First-principles data

Si segregated at the Σ9 (221)[1-10] symmetric tilt grain boundary in fcc Ir, 0.89 nm² per solute atom by RPBE (remark: the same calculation in r2SCAN missed its lab check) → segregation energy from a substitutional site in bulk Ir (negative if bound) (most stable site) -0.67 eV